DFT results

Q: What does r2SCAN with semicore states give for an O atom (bonded to 2 In and 2 Ga at 1.88 to 2.27 Å) in a-InGaZnO<sub>4</sub> at a low density of 4.75 g/cm³ (melt-quench model no. 3, without defects) (remark: such values missed their lab check; a learned potential made the glass)?
A: The ¹⁷O QCC (C_Q) is 2.55 MHz.